First-principles data

Ru2CoAl3 (P4/nmm), neutral Al-on-Ru antisite (site 2 of 2), 24-atom cell, from the pure elements by PET-OMat-S (machine-learned potential) → energy of formation 0.3 eV
rhombohedral K3LaBr6(11-20) slab (No. 148), 4.1 Å thick film by r²SCAN → calculated energy gap 2.8 eV